Computed values

formula & symmetry & system & theory & remark & calculated band gap E$_{g}$ [eV] & expt. \\
\hline
platinum diselenide & - & 2D slab, in-plane ε$_{xx}$ = ε$_{yy}$ = +1% & GFN1-xTB (tight binding) & - & 1.03 & - \\
Ba$_{2}$SeS & No. 123 & (001)-plane biaxial strain: +3.6%, cell clamped out of plane & B3PW91 & - & 3.43 & - \\
GaAlN2 & P3m1 & +2% biaxial strain in the (0001) plane & DFT (PBE) & - & 2.64 & - \\
InAl$_{2}$As$_{3}$ (indium aluminum arsenide) & No. 119 & - & HSE06@PBE & - & 1.94 & - \\
In$_{2}$Ga$_{3}$YN$_{6}$ (indium gallium yttrium nitride) & No. 156 & - & RPBE & - & 0.76 & - \\
CrB-type strontium monosilicide & No. 63 & - & PW91 & - & 0.00 & - \\
PdPtCo$_{2}$O$_{4}$ (palladium platinum cobalt oxide) & No. 12 & (100) plane strained biaxially by -3% & DFT (PBEsol) & - & 0.00 & - \\
Pb$_{4}$SSe$_{2}$Te & No. 25 & - & DFT (PBE) & doubtful: the gap is so narrow that the bands may be crossed or inverted & 0.14 & - \\
beta-Si3N4 & P63/m & started as P63 & HSE06@PBE & - & 5.79 & Si3N4 (amorphous): band gap = 5.0 eV (stoichiometric) \\
GeSiO$_{4}$ & No. 18 & (100) plane strained biaxially by +2.4% & GW (G₀W₀@PBE) & - & 4.90 & - \\
LiGaTe2 & - & sheet, on the lattice of InGaTe2 & HSE06 hybrid DFT & - & 0.00 & - \\
In-Al compound In$_{2}$Al$_{5}$ & No. 166 & uniaxial [11$\bar{2}$0] strain of +1.2% & DFT (PBE) & - & 0.00 & - \\
RuFe3Si4 & R3 & +0.5% biaxial strain in the (0001) plane & HSE06 hybrid DFT & doubtful: the k-points may have missed a band edge, or a crossing of bands & 1.26 & - \\
Sn$_{2}$Si$_{6}$C$_{7}$Ge & No. 156 & (0001) plane strained biaxially by +2.4% & DFT-LDA & - & 0.00 & - \\
ZrTi$_{3}$Si$_{4}$ (zirconium titanium silicide) & No. 11 & uniaxial [010] strain of +1.5% & r2SCAN meta-GGA & - & 0.00 & - \\
Al$_{2}$Ga$_{2}$SiO$_{8}$ & No. 12 & - & PBE0@PBE & - & 6.06 & - \\